First-principles data

Compound; Space group; Case; Functional; Remark; Formation enthalpy [eV/atom]
tetragonal WS₃ (tungsten trisulfide); P4/ncc, #130; -; SevenNet-l3i5 (machine-learned potential); doubtful: it includes the strain energy of another functional's geometry; -0.13
tetragonal MnCoFe₂; P4/mmm, #123; -; DFT-PBEsol; -; 0.06
SnGe5; P3m1; -; MACE-MPA-0 (machine-learned potential); -; 0.03
InScAl2N4; Pm; -; PET-OMat-S (machine-learned potential); -; -1.08
tetragonal ZnSr₂H₆; I4/mmm, #139; -; DFT-r2SCAN; doubtful: it includes the strain energy of another functional's geometry; -0.45
rhombohedral NaSbTe₂; R3̄m, #166; -; DFT-PBE; -; -0.46
hexagonal TiHfC₂; P6̄m2, #187; -; MACE-MPA-0 (machine-learned potential); doubtful: it relaxed to a cell whose proportions differ from the given one's by over 8%; -0.77
InTe; -; sheet; DFT-r2SCAN; -; -0.47